At the RPA+rSE@PBEsol//r²SCAN+rVV10 level, Mo(CO)6 on amorphous SiO2 with 4.1 OH/nm² (adsorbed as the whole molecule, 0.69 per square nanometre) (remark: not checked against measurements; one small patch, and a learned potential made the glass; the surface is metastable, as it has a lower form) shows an adsorption energy, negative when adsorption is favourable of -0.73 eV.
At the r²SCAN+rVV10 with HSE06 band edges level, Ge on Cd's site in wurtzite CdSe (P63mc) (in the growth that favours it most, with chemical potentials relative to the elements of 0 eV for Ge and -0.97 eV for Cd) (remark: not checked against measurements) shows a formation energy at the VBM for charge state +2 of -1.00 eV and a formation energy with the Fermi level at midgap of 0.59 eV.
At the ωB97M-V//ωB97X-D3(BJ) level, the gas-phase dissociation GaMe(OSiH3)⁻ → Ga(OSiH3) + CH3⁻ (remark: not checked against measurements) shows a 0 K dissociation energy of 2.43 eV.
At the r²SCAN on HSE06 geometries level, the N$_\text{i}$ defect in monoclinic hafnia (P2$_{1}$/c, No. 14) (charge +2, spin 1/2, about C1 symmetry, nucleus: N with 2 O at 1.35 to 1.36 Å and 4 Hf at 2.40 to 2.93 Å, part of the defect and with the most spin) shows a ¹⁴N nuclear quadrupole coupling constant of 5.17 MHz and a N↑ − N↓ in the atom's Voronoi cell of 0.661 electrons.
According to PBEsol, the (032) twin boundary in C54 TiSi2 (with a the shortest axis and c the longest) (remark: not checked against measurements) has a work of separation into two free surfaces of 3.29 J/m².
According to HSE06-D3(BJ) on r²SCAN+rVV10 geometries, a bilayer of H-WSTe (Te-W-S from the bottom) on WSe2 midway between AbA BaB and AbA CbC stacking (bottom-up stacking notation, uppercase anions, strained into a commensurate 1×1 cell) (remark: not checked against measurements) has an electrostatic potential offset between vacuum plateaus (top minus bottom) of -1443.4 mV.
According to r²SCAN+rVV10, the etch step (*Ge)2GeF2 + HF(g) → (*Ge)GeF3 + *GeH (HF breaking the Ge-Ge back bond; once the site has reacted with 1 HF) on Si$_{0.5}$Ge$_{0.5}$(100) 2×1 with a single H bonded to each dimer atom (1.22 nm² supercell) (remark: one random arrangement of the alloy) has a d(Ge–F) of the new bond in the product of 1.75 Å and a d(Ge–H) of the new bond in the product of 1.54 Å.
At the PBE0-D3(BJ) level, gaseous Fe(CO)4(OH2) shows a molecular dipole of 4.31 D, an energy of the highest occupied molecular orbital of -6.48 eV, a theoretical HOMO-LUMO energy gap of 4.34 eV, a zero-point energy (ZPE) of 157.0 kJ/mol, a standard molar entropy S°_m(298 K) of 448 J/(mol K) and a harmonic vibrational frequency of the most intense IR band of 2062 1/cm.
According to PBEsol ΔSCF on r²SCAN+rVV10 geometries, a Br atom (bonded to 3 Ru of the surface; one of 2 alike) of reacted Br2 (split into 2 × Br (on Ru)) on bare Ru(0001) (coverage 0.99 per nm²) (remark: not checked against measurements; other products may be lower) has a Br 3d5/2 binding energy shift relative to Br bonded to Br in gas-phase Br$_{2}$, after adding the work function of the adsorbate-free surface of -2.91 eV.
According to optB88-vdW//rev-vdW-DF2, Rh(CH3C(O)CHC(CH2)O)(C2H4)2 adsorbed on Rh(111) precovered with 23.5 B per nm² (supercell area of 1.57 nm²) (remark: the same calculation in rev-vdW-DF2 missed its lab check on clean surfaces; the surface itself rearranges; the layer rearranges into a lower form than its reference; the search may have missed a lower arrangement of the layer; it binds differently on the clean surface) has an adsorption energy difference from the bare surface (positive if weaker) of -1.26 eV.
According to r²SCAN+rVV10, tetragonal P42/nmc HfO$_{2}$ with Y and Ta substituting 3.12% and 3.12% of the cations, respectively (stress-free, Hf$_{30}$YTaO$_{64}$ SQS supercell, one configuration) (remark: not checked against measurements) has a short lattice constant of the pseudocubic cell of 5.053 Å, a median of the three pseudocubic lattice parameters of 5.058 Å and a longest pseudocubic axis of 5.184 Å.
According to PBEsol ΔSCF on r²SCAN geometries, an Al$_\text{Ga}$-Ga$_\text{i}$ pair in beta-gallium(III) oxide (C2/m, No. 12) (charge +3, on the Ga site with 4 O at 1.84 to 1.87 Å, atom: O with 1 Al at 1.84 Å and 3 Ga at 1.85 to 2.16 Å, 1.7 Å from the defect) (remark: such values missed their lab check) has an O 1s core-level shift relative to the same site in the perfect crystal of 1.60 eV and a ΔE$_{B}$(O 1s) relative to the perfect-crystal O site average of 1.71 eV.
At the PBE0-D3(BJ)//ωB97M-V level, the gas-phase reaction Fe(acac)2 + H2O → Fe(OH)(acac) + Hacac (acac: acetylacetonato) (remark: not checked against measurements; the saddle lies below the separated products; the barrier from the reactants' complex may be much higher) shows a ΔH‡ (298 K), one step, relative to separated reactants of 18.6 kJ/mol.
According to r²SCAN on r²SCAN+rVV10 geometries, a t-ZrO$_{2}$ (110) slab in vacuum (P42/nmc, 6 cation layers) (indices referred to a 3.6 × 3.6 × 5.2 Å cell, 1 × (2 N substituting for 3 O) per 26 Å² surface cell on each side) (remark: not checked against measurements; it may have no barrier to the lower form; only metastable) has a surface energy γ (mean of both faces, relative to the crystal and free NH3 and H2O at 0 K) of 4.98 J/m², an E$_{form}$ referenced to monoclinic P21/c bulk and free molecular NH$_{3}$ and H$_{2}$O at 0 K of 1450.4 meV per cation, a reaction energy ΔE of the bare slab with NH$_{3}$, giving off H$_{2}$O, per 3 O removed and 2 N incorporated (ΔE < 0 favourable) of 5.129 eV and an unsigned vacuum potential jump ΔV$_{vac}$ between opposite faces of 1.73 eV.
According to r²SCAN, the Si$_\text{W}$ defect in tungsten mononitride (WN) (Pm$\bar{3}$m, No. 221) (remark: not checked against measurements) has a solution energy of Si relative to bulk Si and bulk W of 2.49 eV.
At the r²SCAN level, the Be$_\text{Al}$ defect in alpha-aluminum oxide (defect charge -1, Be relaxes away from the ideal site) shows a d(Be–O) for the 3 closest O neighboring Be or its starting site of 1.63 Å, a Be–O bond-stretching force constant k (3 closest O among the neighbours of Be and of its original site) of 5.9 eV/Å², a Be–O distance (4th to 6th nearest O among the neighbors of Be and of its initial site) of 2.47 Å and a Be–O stretching force constant for the 4th to 6th nearest O among the neighbors of Be and of its initial site of -2.3 eV/Å².